Computed values

When a Ga atom (bonded to 5 O; 2.11 Å from the defect) at an O vacancy holding two H (charge +2; as one H on metal and a hydroxyl; the missing O was bonded to 3 Ga; nearest metals Ga at 1.6 Å, Ga at 2.1 Å, Ga at 2.7 Å, Ga at 2.9 Å and In at 3.4 Å) in amorphous InGaZnO4 (cooled at 3 K/ps) is calculated with HSE06 on r2SCAN geometries (remark: such values missed their lab check; a learned potential made the glass; includes a lasting rearrangement of the glass), the quadrupole coupling C_Q of ⁷¹Ga is 22.9 MHz.